Calculated properties

[one-shot HSE06 on r2SCAN+rVV10 orbitals and geometries] m-Hf₀.₅Zr₀.₅O₂ (111) slab in vacuum (P21/c, 5 cation layers), Hf and Zr in alternate planes, with 4 HF taken up on each face per 49 Å² cell (remark: not checked against measurements; sensitive to the arrangement of H; the k-mesh can miss a band edge): χ (from bulk CBM, face with higher E_vac) = 3.17 eV, bulk-referenced electron affinity (lower-vacuum-level side) = 3.12 eV